Calculated properties

crystal; space group; case; theory; remark; result; experiment
NbRuGe(11-20) slab; P-6m2, No. 187; 6.4 Å thick layer; DFT-r2SCAN; -; work function 4.51 eV; -
ZrAuCu; P-6m2, No. 187; -; DFT-PBEsol; -; density of states within about 0.4 eV of the Fermi level 0.614 states/eV per atom; -
Hf5ZrC3N3; P3m1, No. 156; neutral C-on-N antisite defect (C_N) (site 2 of 3), relative to the pure elements, supercell of 36 atoms; r²SCAN+SOC; doubtful: it includes the strain energy of another functional's geometry; defect formation energy 1.25 eV; -
tetragonal AgInS2; -; Ta incorporated on the In sublattice (Ta_In), 1/8 substitution; DFT-HSE06; doubtful: the moment doesn't fit the electron count, so bands are partly filled on this k-mesh; "theoretical widest gap near the Fermi level 1.320 eV; theoretical gap between filled and empty levels 0.000 eV; net spin moment of the cell 1.75 μB; largest spin moment on one atom 0.888 μB"; undoped AgInS2 (chalcopyrite, I-42d): band gap 1.87 eV (direct)
Ca2YAg; P4mm, No. 99; -; MACE-MPA-0 (machine-learned potential); -; "shear modulus (Hill average) 15.53 GPa; Young's modulus (Hill average) 38.99 GPa; elastic constant C11 54.65 GPa; elastic constant C12 12.91 GPa; elastic constant C13 17.53 GPa; elastic constant C33 36.55 GPa"; -
Nb4NiAs; P4/mcc; (101) surface, 5.8 Å film; DFT-PBEsol; -; density of states within about 0.2 eV of the Fermi level 1.146 states/eV per atom; -
Au2Cu13; P-1; (010) surface, 10.8 Å film; EAM (force field); -; surface energy 1.78 J/m2; -
Ga4TeS3; Cm, No. 8; ultrathin sheet, layer count 1; HSE06+D3; -; theoretical smallest direct gap 2.313 eV; -
La4HfAs5; I4, No. 79; P incorporated on the As sublattice (P_As) (next to 2 Hf and 4 La), 1/15 substitution; DFT-PBEsol; -; "lattice constant a 9.362 Å; lattice constant c 5.986 Å; mean distance from the doped site to its 6 nearest neighbours 2.931 Å; change in volume per atom -0.146 %"; -
Ba4TeI4; C2/m, No. 12; -; DFT-HSE06; -; theoretical band gap 0.00 eV; -
FeRh2S4; Fd-3m, No. 227; -; DFT-PBEsol; -; "reflectance at 589 nm 51.63 %; refractive index at 589 nm 3.441; extinction coefficient at 589 nm 2.955; refractive index at 193 nm 1.782; extinction coefficient at 193 nm 1.828"; -
Ag4CuZn5(110) slab; P4/mmm, No. 123; 6.3 Å thick layer; PET-MAD-S 1.6 (machine-learned potential); -; surface energy 1.05 J/m2; -